Simulation summary

[PET-OMat-S+D3(BJ) (machine-learned potential)] monoclinic Al2 Ga5 In1 Sb8 (space group #8): mean atomic volume = 29.7 Å^3/atom